Simulation summary

compound  symmetry  case  method  remark  result
vanadium carbide  Fm$\bar{3}$m  O at a vacancy trap on the V sublattice, O with 5 V in its coordination shell, host C pushed out of the lattice sites  r²SCAN  run without spin, though r2SCAN would give the crystal moments  lowest of the three local vibrational mode energies of O (host atoms fixed) 44 meV; O vibrational energy ħω (middle of three modes, frozen host lattice) 46 meV; energy of the highest of the three local vibrational modes of O in a frozen host lattice 55 meV
amorphous SiO2 between W(110) electrodes with 1.8 more O per nm²  -  O atom (bonded to 1 Si at 1.60 Å and 1 La at 2.20 Å with an angle of 137°; bonded to the added La; 4.5 Å into the amorphous SiO2 from the electrode's outer plane) at La on Si's site (3.0 Å into the amorphous SiO2 from the electrode's outer plane) in a stack  r2SCAN ΔSCF  atoms' shifts narrowly missed their lab check; one small model of the interface; the stack has a lower, rebuilt form; includes a wider rearrangement of the stack; atoms move off their sites; the shift's zero is unsure by a few tenths of an eV  shift in the oxygen 1s core-electron binding energy from its mean between 3 and 5.5 Å from the metal in defect-free amorphous SiO$_{2}$ -1.91 eV
Si-site B substitution at the coincidence interface joining tetragonal MoSi$_{2}$(110) to TiN(001)  -  solute on the most compressed Si site, one per 1.06 nm², 6:12 cell match, 1.7° rotation, TiN strain 2.7% and -3.8%  r²SCAN  not checked against measurements; an idealized interface, with no sites tried inside the TiN  segregation energy relative to a substitutional site in bulk MoSi$_{2}$ (negative = favorable segregation) -0.07 eV
amorphous Nb2O5  -  reaction Nb-O + CH3OH → Nb-OCH3 + H-O of one molecule with one Nb-O bond, at one 1.83 Å bond picked as typical, with the attacked Nb bonded to 5 O, and the leaving O to 2 Nb at an angle of 136° to the bond  r2SCAN on r2SCAN+rVV10 geometries  barely checked against measurements; a learned potential made the glass; other bonds change too; probably about 0.2 eV too low, to judge by coupled cluster on molecules; the search is unsure in glasses with a metal; includes the molecule's move from another atom, where it may react more easily; the attacked bond doesn't fully break; the search may have missed a lower form  activation barrier ΔE‡ referenced to the molecule's most stable precursor state at the bond 0.97 eV